We ran r2SCAN+rVV10 on Rb$_{4}$CuAuAs$_{2}$ (C2/m, #12) and found that its electron density-of-states effective mass is 0.50 m_e, its N$_{c}$ at 300 K is 8.7e+18 cm⁻³, its energy distance from the lowest conduction band to the next is 0.27 eV, its m$_{h}$* is 2.9 m_e, its hole DOS effective mass is 2.7 m_e and its effective density of states for holes at T = 300 K is 1.1e+20 cm⁻³.
We ran r2SCAN on K$_{2}$AgSnF$_{8}$ (P$\bar{1}$, #2) and found that its electron density-of-states effective mass is 21 m_e, its N$_{c}$ at 300 K is 2.3e+21 cm⁻³, its spacing of the two lowest conduction bands in the spin channel of the CBM is 3.04 eV, its hole DOS effective mass is 17 m_e, its effective density of states for holes at T = 300 K is 1.8e+21 cm⁻³ and its energy offset ΔE to the next same-spin valence band is 0.60 eV.
When TlCl2 (I41/a) is calculated with r2SCAN+rVV10, the electron density-of-states effective mass is 3.3 m_e, the N$_{c}$ at 300 K is 1.5e+20 cm⁻³, the energy distance from the lowest conduction band to the next is 0.30 eV, the m$_{h}$* is 6.2 m_e, the hole DOS effective mass is 9.4 m_e and the effective density of states for holes at T = 300 K is 7.3e+20 cm⁻³.
We ran r2SCAN+rVV10 on C$_{14}$H$_{8}$Br$_{2}$O$_{2}$ (P2$_{1}$2$_{1}$2, #18) and found that its electron density-of-states effective mass is 6.3 m_e, its N$_{c}$ at 300 K is 4e+20 cm⁻³, its energy distance from the lowest conduction band to the next is 0.00 eV, its m$_{h}$* is 17 m_e, its hole DOS effective mass is 9.6 m_e and its effective density of states for holes at T = 300 K is 7.4e+20 cm⁻³.
When Na$_{3}$Tm$_{2}$ScO$_{6}$ (C2/m, #12) is calculated with r2SCAN, the electron density-of-states effective mass is 1.9 m_e, the N$_{c}$ at 300 K is 6.4e+19 cm⁻³, the energy distance from the lowest conduction band to the next is 0.48 eV, the m$_{h}$* is 2.5 m_e, the hole DOS effective mass is 5.8 m_e and the effective density of states for holes at T = 300 K is 3.5e+20 cm⁻³.
We ran r2SCAN+rVV10 on KTlMgBr4 (P21/m) and found that its electron density-of-states effective mass is 0.72 m_e, its N$_{c}$ at 300 K is 1.5e+19 cm⁻³, its energy distance from the lowest conduction band to the next is 0.51 eV, its m$_{h}$* is 1.7 m_e, its hole DOS effective mass is 2.4 m_e and its effective density of states for holes at T = 300 K is 9.6e+19 cm⁻³.
When Ba2Ag2NiO2Se2 (I4/mmm) is calculated with r2SCAN, the electron density-of-states effective mass is 0.85 m_e, the N$_{c}$ at 300 K is 2e+19 cm⁻³, the spacing of the two lowest conduction bands in the spin channel of the CBM is 1.18 eV, the m$_{h}$* is 0.83 m_e, the hole DOS effective mass is 1.6 m_e and the effective density of states for holes at T = 300 K is 5e+19 cm⁻³.
When 6H-perovskite Ba$_{3}$InRu$_{2}$O$_{9}$ is calculated with r2SCAN, the electron density-of-states effective mass is 18 m_e, the N$_{c}$ at 300 K is 1.9e+21 cm⁻³, the spacing of the two lowest conduction bands in the spin channel of the CBM is 0.00 eV, the m$_{h}$* is 4.5 m_e, the hole DOS effective mass is 5.0 m_e and the effective density of states for holes at T = 300 K is 2.8e+20 cm⁻³.
When SrPtCl$_{6}$ (R$\bar{3}$m, #166) is calculated with r2SCAN+rVV10, the electron density-of-states effective mass is 3.4 m_e, the N$_{c}$ at 300 K is 1.6e+20 cm⁻³, the energy distance from the lowest conduction band to the next is 0.00 eV, the m$_{h}$* is 3.5 m_e, the hole DOS effective mass is 11 m_e and the effective density of states for holes at T = 300 K is 9.5e+20 cm⁻³.
We ran r2SCAN+rVV10 on C$_{6}$H$_{6}$N$_{4}$O (P2$_{1}$/c, #14) and found that its electron density-of-states effective mass is 6.5 m_e, its N$_{c}$ at 300 K is 4.1e+20 cm⁻³, its energy distance from the lowest conduction band to the next is 0.00 eV, its m$_{h}$* is 1.6 m_e, its hole DOS effective mass is 2.0 m_e and its effective density of states for holes at T = 300 K is 7.1e+19 cm⁻³.
When CsInBiH (P3m1) is calculated with r2SCAN+rVV10, the electron density-of-states effective mass is 0.073 m_e, the N$_{c}$ at 300 K is 4.9e+17 cm⁻³, the energy distance from the lowest conduction band to the next is 2.81 eV, the m$_{h}$* is 0.41 m_e, the hole DOS effective mass is 1.1 m_e and the effective density of states for holes at T = 300 K is 3e+19 cm⁻³.
We ran r2SCAN on Sr$_{6}$Si$_{2}$O (P2$_{1}$/c, #14) and found that its electron density-of-states effective mass is 2.6 m_e, its N$_{c}$ at 300 K is 1.1e+20 cm⁻³, its energy distance from the lowest conduction band to the next is 0.00 eV, its m$_{h}$* is 2.4 m_e, its hole DOS effective mass is 3.0 m_e and its effective density of states for holes at T = 300 K is 1.3e+20 cm⁻³.
We ran r2SCAN+rVV10 on Rb2BaPb2S4 (C2/m) and found that its electron density-of-states effective mass is 0.69 m_e, its N$_{c}$ at 300 K is 1.4e+19 cm⁻³, its energy distance from the lowest conduction band to the next is 0.84 eV, its m$_{h}$* is 1.2 m_e, its hole DOS effective mass is 2.8 m_e and its effective density of states for holes at T = 300 K is 1.2e+20 cm⁻³.
When Cs$_{4}$CeAc$_{3}$S$_{8}$ (R$\bar{3}$m, #166) is calculated with r2SCAN+rVV10, the electron density-of-states effective mass is 1.4 m_e, the N$_{c}$ at 300 K is 4.2e+19 cm⁻³, the spacing of the two lowest conduction bands in the spin channel of the CBM is 0.00 eV, the energy separation to the opposite-spin conduction band minimum is 0.04 eV, the hole DOS effective mass is 15 m_e and the effective density of states for holes at T = 300 K is 1.5e+21 cm⁻³.
When AgScTe$_{2}$ (P2/m, #10) is calculated with r2SCAN+rVV10, the electron density-of-states effective mass is 0.59 m_e, the N$_{c}$ at 300 K is 1.1e+19 cm⁻³, the energy distance from the lowest conduction band to the next is 0.26 eV, the m$_{h}$* is 0.31 m_e, the hole DOS effective mass is 0.43 m_e and the effective density of states for holes at T = 300 K is 7e+18 cm⁻³.
When C$_{10}$H$_{10}$F$_{2}$S$_{2}$ (P$\bar{1}$, #2) is calculated with r2SCAN+rVV10, the electron density-of-states effective mass is 4.6 m_e, the N$_{c}$ at 300 K is 2.5e+20 cm⁻³, the energy distance from the lowest conduction band to the next is 0.09 eV, the m$_{h}$* is 12 m_e, the hole DOS effective mass is 10 m_e and the effective density of states for holes at T = 300 K is 7.9e+20 cm⁻³.